{"compound": "cubic ZnS", "system": "sulfur vacancy, μ_tot(q = +1) = 1 μB, μ_tot(q = 0) = 0 μB", "method": "r2SCAN", "remark": "one charge is never the lowest (negative U); such values missed their lab check", "structural relaxation energy of the q = 0 state from the atomic positions of the q = +1 state [eV]": 1.29}
{"compound": "C", "space_group": "Fd-3m", "system": "B on C's site next to a vacancy of C, net spin 2 μB at charge -1 and 1 μB at charge -2", "method": "DD-r2SCAN", "remark": "the pair isn't bound at some charges; such values missed their lab check", "structural relaxation energy of the q = -1 state from the atomic positions of the q = -2 state [eV]": 0.19, "Huang-Rhys parameter for charge state -1, from the relaxed geometry of charge state -2": 2.7, "effective vibrational energy ħΩ of the charge -1 state along the -1/-2 configuration coordinate [meV]": 68, "structural relaxation energy of the q = -2 state from the atomic positions of the q = -1 state [eV]": 0.17, "Huang-Rhys parameter for charge state -2, from the relaxed geometry of charge state -1": 2.6, "effective vibrational energy ħΩ of the charge -2 state along the -1/-2 configuration coordinate [meV]": 65}
{"compound": "low quartz (SiO₂)", "system": "phosphorus at the silicon position adjacent to an interstitial hydrogen atom, μ_tot(q = +2) = 0 μB, μ_tot(q = +1) = 1 μB", "method": "HSE06", "remark": "it has rearranged away from the named sites; one charge is never the lowest (negative U); the pair isn't bound at some charges; such values missed their lab check", "structural relaxation energy of the q = +2 state from the atomic positions of the q = +1 state [eV]": 4.66}
{"compound": "4H-SiC", "system": "chlorine at the carbon position adjacent to the silicon vacancy, on a hexagonal C lattice site and a quasi-cubic Si lattice site, total spin moment 1 μB in the 0 charge state and 0 μB in the -1 charge state", "method": "DD-r2SCAN", "remark": "such values missed their lab check", "structural relaxation energy of the q = 0 state from the atomic positions of the q = -1 state [eV]": 0.39, "Huang-Rhys parameter for charge state 0, from the relaxed geometry of charge state -1": 5.5, "effective vibrational energy ħΩ of the charge 0 state along the 0/-1 configuration coordinate [meV]": 63, "structural relaxation energy of the q = -1 state from the atomic positions of the q = 0 state [eV]": 0.42, "Huang-Rhys parameter for charge state -1, from the relaxed geometry of charge state 0": 5.8, "effective vibrational energy ħΩ of the charge -1 state along the 0/-1 configuration coordinate [meV]": 67}
{"compound": "GaN", "system": "beryllium at the gallium position adjacent to zinc at the gallium position, μ_tot(q = +1) = 1 μB, μ_tot(q = 0) = 0 μB", "method": "HISS", "remark": "one charge is never the lowest (negative U); such values missed their lab check", "structural relaxation energy of the q = +1 state from the atomic positions of the q = 0 state [eV]": 1.23, "Huang-Rhys parameter for charge state +1, from the relaxed geometry of charge state 0": 22, "effective vibrational energy ħΩ of the charge +1 state along the +1/0 configuration coordinate [meV]": 53, "structural relaxation energy of the q = 0 state from the atomic positions of the q = +1 state [eV]": 1.23, "Huang-Rhys parameter for charge state 0, from the relaxed geometry of charge state +1": 25, "effective vibrational energy ħΩ of the charge 0 state along the +1/0 configuration coordinate [meV]": 47}
{"compound": "rutile TiO2", "space_group": "P42/mnm", "system": "vacancy of Ti, net spin 1 μB at charge -1 and 0 μB at charge -2, in a metastable form at charge -2", "method": "r2SCAN", "remark": "one charge is never the lowest (negative U); depends on the cell's size; from an extrapolated curve; such values missed their lab check", "structural relaxation energy of the q = -1 state from the atomic positions of the q = -2 state [eV]": 1.21, "Huang-Rhys parameter for charge state -1, from the relaxed geometry of charge state -2": 33}
{"compound": "Si", "system": "substitutional gold adjacent to an interstitial lithium atom, μ_tot(q = 0) = 2 μB, μ_tot(q = -1) = 1 μB", "method": "DD-r2SCAN", "remark": "the spin is unsure; such values missed their lab check", "structural relaxation energy of the q = 0 state from the atomic positions of the q = -1 state [eV]": 0.10, "Huang-Rhys parameter for charge state 0, from the relaxed geometry of charge state -1": 6.0, "effective vibrational energy ħΩ of the charge 0 state along the 0/-1 configuration coordinate [meV]": 17, "structural relaxation energy of the q = -1 state from the atomic positions of the q = 0 state [eV]": 0.10, "Huang-Rhys parameter for charge state -1, from the relaxed geometry of charge state 0": 5.7, "effective vibrational energy ħΩ of the charge -1 state along the 0/-1 configuration coordinate [meV]": 18}
{"compound": "InGaZnO4", "space_group": "P2/m", "system": "Al on Ga's site next to interstitial F, with its cations ordered, net spin 1 μB at charge 0 and 0 μB at charge -1", "method": "HISS", "remark": "such values missed their lab check", "structural relaxation energy of the q = 0 state from the atomic positions of the q = -1 state [eV]": 1.37, "Huang-Rhys parameter for charge state 0, from the relaxed geometry of charge state -1": 51, "effective vibrational energy ħΩ of the charge 0 state along the 0/-1 configuration coordinate [meV]": 23, "structural relaxation energy of the q = -1 state from the atomic positions of the q = 0 state [eV]": 1.56, "Huang-Rhys parameter for charge state -1, from the relaxed geometry of charge state 0": 52, "effective vibrational energy ħΩ of the charge -1 state along the 0/-1 configuration coordinate [meV]": 27}